First-principles data

A Crᵢ center in germanium (at the measured lattice, charge +1, spin 5/2, about Td symmetry, nucleus: Ge with 4 Ge at 2.45 Å, 4.71 Å from the atom with the most spin, mean of 12 alike) was studied in DD-PBE0 on HSE06 geometries, where its Voronoi atomic spin population ρ equals 0.008 electrons.
Within B2GP-PLYP-D3(BJ)//ωB97X-D3(BJ), the gas-phase dissociative ionization e⁻ + Co(C2Me2)(CO)2(NO) → Co(C2Me2)(CO)(NO)⁺ + CO + 2 e⁻ (C2Me2: 2-butyne) (remark: not checked against measurements) is found to have a 0 K thermochemical threshold energy of 8.18 eV.
Within rev-vdW-DF2, solid Ni(C11H17O2)2 (C11H17O2 has SMILES C=CCCCCC(C(C)=O)=C(C)[O-]) (crystalline molecular solid, P2/c symmetry, primitive-cell Z = 2) is found to have a mean Ni-O bond length of 1.835 Å, a shortest H···H contact between neighboring molecules of 2.20 Å, a minimum intermolecular C–H distance of 2.86 Å, a minimum intermolecular O–C distance of 3.25 Å and a minimum intermolecular Ni–C distance of 3.25 Å.
An O atom (neighbours Ga at 1.84 Å (which has 4 O), Ga at 1.91 Å (5 O), Zn at 2.02 Å (5 O)) in InGaZnO₄ quenched into the amorphous state at 270 K ps⁻¹ (defect-free quenched configuration #5, spectral broadening 1 eV, measured ZnO peak used as the energy calibration standard) was studied in r2SCAN with a full core hole (remark: not checked against measurements; a learned potential made the glass), where its O K-edge XAS peak cross-section (1st of 3 peaks) equals 1.00 Mb, its O K-edge XANES peak height (absolute cross section, 2nd of 3 peaks) equals 0.76 Mb and its σ_peak (O K-edge XAS, peak 3 of 3) equals 0.54 Mb.
A Na_Hf center in monoclinic hafnium oxide (C1-symmetric defect with net charge -3) was studied in r2SCAN meta-GGA, where its interatomic distance d_Na–O from the defect Na, averaged over 3 adjacent O atoms equals 2.218 Å and its net integrated spin magnetization equals 0 μ_B.
Within spin-polarized r2SCAN+rVV10 on geometries relaxed without spin, a tetragonal P4mm PbZr₀.₅Ti₀.₅O₃(001) slab between two TiN(001) contacts held at the same potential (16 cation planes thick, ending in (Zr,Ti)O2 below and PbO above, ordered alloy, rock-salt TiN strained to fit the film, abrupt single-domain model, at the top electrode) (remark: the same calculation in r2SCAN+rVV10 missed its lab check; the electrode is strained by up to 5.5%; sensitive to spin; carriers spilled into the film in r2SCAN+rVV10, so barriers and fields reflect a pinned band edge, not the interface; electrons in the film probably pin an interface's barrier; includes any change in the interface's bonding) is found to have a Φn(P away from electrode) − Φn(P toward electrode) of -0.21 eV.
The reaction Si-N + HCl → Si-Cl + H-N of one molecule with one Si-N bond in glassy Hf₂Si₂O₅N₂ (cleavage of one 1.7 Å bond selected for a low-lying TS, attacked Si coordinated to 3 O and 1 N, departing N to 2 Si and 2 Hf at 88°, 121° and 142° relative to the cleaved bond) was studied in transition-state theory on r2SCAN+rVV10 (remark: not checked against measurements; a learned potential made the glass; may be several orders of magnitude too high; the search is unsure in glasses with a metal; the highest of 2 saddles; the attacked bond doesn't fully break; no tunnelling or back reaction), where its log10 of the number of reactions per bond per second at 25 °C when equilibrated with the gas at 1 bar equals -7.7.
gaseous MgCl(NiPr2)⁺ (doublet, cation of: chloro(diisopropylamido)magnesium) was studied in ωB97X-D3(BJ), where its distance between the magnesium and chlorine atoms equals 2.138 Å, its distance between the magnesium and nitrogen atoms equals 2.025 Å and its Cl-Mg-N bond angle equals 173 degrees.
Within RPBE ΔSCF on r2SCAN+rVV10 geometries, an O atom (bonded to C, and to Pd of the surface; accepting an H bond from O) of intact adsorbed acetylacetone (enol) on clean (111) surface of palladium (adsorbate coverage of 0.95 per nm²) (remark: not checked against measurements) is found to have a core-level O 1s binding-energy shift (relative to O bonded to C in gaseous Hacac, after adding the adsorbate-free surface's work function) of -1.77 eV.
An O atom (bonded to 4 Zn; 3.08 Å from the defect) at interstitial H (charge -1; as a hydroxyl; nearest metals Zn at 2.4 Å, Ga at 2.4 Å, Zn at 2.5 Å, Zn at 2.6 Å and Ga at 2.6 Å) in amorphous InGaZnO_x (In/Ga/Zn molar ratio 1/3/6) was studied in r2SCAN meta-GGA (remark: such values missed their lab check; a learned potential made the glass; metals trap two of the electrons, and in HSE06 such forms are almost never as stable as charge +1; includes a lasting rearrangement of the glass), where its C_Q (e²qQ/h) of ¹⁷O equals 3.92 MHz and its electric-field-gradient (EFG) asymmetry η equals 0.32.
Within optB88-vdW//rev-vdW-DF2, the reaction Ti(N(CH3)2)2Cl2* + H* → Ti(N(CH3)2)Cl2* + HN(CH3)2* on Si/Ti-terminated C54-TiSi2(131) (axes a < b < c) (remark: this method puts whole depositions too far uphill) is found to have a ΔEr (each adsorbed species calculated separately) of -1.08 eV.
the elementary step Ir(CH₂CHCH)(CO)₃* + * → Ir(CO)₃* + CH₂CHCH* on Ir(211) was studied in rev-vdW-DF2 (remark: this method missed its lab check), where its energy barrier for the surface reaction from the adsorbed initial state equals 0.24 eV.
Within harmonic transition-state theory on rev-vdW-DF2, the reaction Si₃H₈* + Cl* → SiH₃SiH₂SiH₂* + HCl* on Ni/Si-terminated NiSi(111) precovered with 6.9 Cl per nm² (1.16 nm² surface supercell) (remark: this method missed its lab check on clean surfaces' barriers; the surface itself rearranges) is found to have a log10 of the site-normalized backward rate constant in s⁻¹ at unit coverages, 300 °C of 4.0.
A surface N atom (bonded to 2 Si, and to C of the adsorbate; 0.3 Å below the adsorbate-free surface's top heavy atom) beside intact adsorbed hexafluorobutadiene on β-Si₃N₄ (0001) surface without adsorbates (adsorbate coverage of 0.67 per nm²) was studied in r2SCAN+rVV10 (remark: the surface is metastable, as it has a lower form; at best metastable, as a reacted form is lower), where its shortest N–Si bond length equals 1.70 Å, its longest N–Si bond length equals 1.78 Å and its r(N_surf–C_ads) equals 1.43 Å.
gaseous SbH(NHMe)2 (name: hydridobis(methylamido)antimony) was studied in binary-encounter-Bethe (BEB) theory on G0W0 levels//ωB97X-D3(BJ) (remark: not checked against measurements), where its electron-impact TICS at 10 eV equals 0.425 Å², its electron-impact TICS at 12 eV equals 1.42 Å², its electron-impact TICS at 15 eV equals 3.36 Å², its electron-impact TICS at 20 eV equals 7.19 Å², its electron-impact TICS at 30 eV equals 12.4 Å² and its electron-impact TICS at 50 eV equals 16.3 Å².
Within optB88-vdW//rev-vdW-DF2, the reaction Rh(C2H4)2(acac)* → Rh(CH3C(O)CHC(CH2)O)(C2H4)2* + H* on Rh(211) precovered with 7.9 O per nm² (1.78 nm² cell, acac: acetylacetonate) (remark: the same calculation in rev-vdW-DF2 missed its lab check on clean surfaces' barriers; the surface itself rearranges) is found to have an energy barrier for the surface reaction from the adsorbed initial state of 1.67 eV.